1. sphalerite zinc selenide, substitutional Cr impurity at the Zn site, growth conditions giving the lowest defect formation energy: r2SCAN with HSE06 band edges defect formation energy of the +2 charge state for E_F at the valence band edge 0.00 eV, defect formation energy of the +1 charge state for E_F at the valence band edge 0.03 eV, defect formation energy of the 0 charge state for E_F at the valence band edge 0.85 eV, defect formation energy of the -1 charge state for E_F at the valence band edge 2.88 eV
2. GaSe₂ in No. 1, H interstitial, growth conditions giving the lowest defect formation energy: r2SCAN+rVV10 with HSE06 band edges E_form (E_F at midgap) 1.16 eV
3. LiMgInMo3O12 in P-1, (01-1) surface, ending in 3 O over 2 O and LiMgInO, from the bulk band edges: r2SCAN ionization energy 7.54 eV
4. SrCuAs in P63/mmc, interstitial H, in the growth that favours it most: r2SCAN with HSE06 band edges E_form (E_F at midgap) 0.55 eV